Calculated properties

At the r2SCAN level, monoclinic Mg1 Sc8 Zr2 (space group C2/m, No. 12) shows a shear modulus of elasticity of 28.1 GPa, a Young's modulus (Y) of 72.3 GPa, a Poisson's ratio of 0.29, a ρ of 3.49 g/cc, an incompressibility K of 57.3 GPa and a universal elastic anisotropy (A_U) of 2.3. At the r²SCAN+U level, CoPO4·H2O (space group C2/c) shows a VB1–VB2 splitting in the spin channel of the VBM of 0.01 eV. At the r2SCAN level, trigonal Ag8 Au1 F6 (space group P-3, No. 147) shows a bandgap calculated with spin–orbit coupling (SOC) of 0.00 eV. According to r2SCAN, trigonal N2 S1 Y3 (space group P-3m1, No. 164) (remark: metallic, and in good metals electrons carry most of the heat) has a bulk-to-shear modulus ratio of 1.42, a longitudinal sound velocity of 7.00 km/s, a speed of sound (transverse waves) of 4.21 km/s, a mean sound speed of 4.66 km/s, a Debye temperature of 543 K and a theoretical minimum κ_L of 1.3 W/m·K. At the r2SCAN level, rhombohedral Eu6 O12 Se1 (space group R-3, No. 148) shows a 2p-projected electron count per O site in the occupied bands of 4.8 and a centre of gravity of the occupied O 2p states with respect to the top of the valence band of -2.66 eV. According to r²SCAN+rVV10, tetragonal Br4 I2 Pa1 Rb2 (space group I4/mmm, No. 139) has an atomic volume of 39 Å^3/atom. According to r²SCAN+rVV10, monoclinic Br4 Ga1 K2 Tl1 (space group P2/m, No. 10) has an effective electron mass in the b direction of 0.39 m0, an effective electron mass in the c direction of 0.40 m0 and an effective mass of electrons normal to the (100) plane of 0.85 m0. At the r2SCAN level, orthorhombic Sb3 Sc4 Se1 (space group Cmmm, No. 65) shows a single-crystal elastic constant C11 of 130 GPa, a single-crystal elastic constant C12 of 25.9 GPa, a single-crystal elastic constant C13 of 62.6 GPa, a single-crystal elastic constant C22 of 170 GPa, a single-crystal elastic constant C23 of 27.2 GPa and a single-crystal elastic constant C33 of 127 GPa. According to r2SCAN, Ba2RhAuZn6 (space group Fm-3m) has a real part of the dielectric constant at a wavelength of 633 nm of 12 and a dielectric loss factor ε″ at 633 nm wavelength of 14. According to r2SCAN, beta-Rh2As has an ω_p of 2.57 eV, an rms band velocity at the Fermi level of 2.34 ×10⁵ m/s, an interconnect figure of merit ρλ of 18.5 ×10⁻¹⁶ Ω m², an ω_p,min of 2.33 eV, an ω_p,max of 2.72 eV and a ρλ product along the best axis of 16.6 ×10⁻¹⁶ Ω m². At the r²SCAN+rVV10 level, monoclinic Cs1 Na1 Np1 Te3 (space group P2_1/m, No. 11) shows a V_zz(Cs) of -2.83 ×10²¹ V/m², a η_Q(Cs) of 0.51, a Cs quadrupolar coupling magnitude of 0.234 MHz, a highest-frequency Cs NQR line of 0.049 MHz, a V_zz(Na) of 0.14 ×10²¹ V/m² and a η_Q(Na) of 0.76. According to r2SCAN, monoclinic Co1 La6 Ni3 (space group P2_1/c, No. 14) has a ΔH_f of -0.1 eV/atom.